- HfRuPtSi2 in I-4m2: DFT (PBEsol) theoretical density 11.59 g/cc, average nearest-neighbor distance 2.455 Å, cell parameter a 3.929 Å, c 9.854 Å, ⟨d⟩ from the Pt site to its 4 NNs 2.373 Å
- ZnCd5Se5Te in Cm: DFT (PBEsol) theoretical density 5.667 g/cc, average nearest-neighbor distance 2.587 Å, cell parameter a 14.23 Å, cell length b 4.295 Å, c 12.18 Å, β (conventional cell) 115.1 degrees